the reaction cyclo[C(CH2CH3)(SiH)CHCHCHCH]* → (EtCp)* + SiH* on Co/Si-terminated CoSi2(110) | rev-vdW-DF2 | d_TS(C-Si), breaking bond 2.74 Å | imaginary frequency of the transition state (magnitude, rigid slab) 118 1/cm | net atomic Bader charges summed over the adsorbate in the transition state -0.45 e | E_ZPE(TS) − E_ZPE(IS) -0.06 eV
the reaction SiCH3* → CH3* + Si* on Mo/Si-terminated tetragonal MoSi2(110) | rev-vdW-DF2 | d_TS(C-Si), breaking bond 2.33 Å | imaginary frequency of the transition state (magnitude, rigid slab) 315 1/cm | net atomic Bader charges summed over the adsorbate in the transition state -0.12 e | E_ZPE(TS) − E_ZPE(IS) -0.06 eV